Compound; Space group; Theory; Bulk modulus K [GPa]
Na3PdH5; No. 127; r2SCAN+rVV10; 30
ZrSnSi2Se6; No. 149; r2SCAN+rVV10; 28
Gd2CoIrB4; No. 11; r2SCAN+rVV10; 174
AuTaO3; C2/m; r²SCAN; 78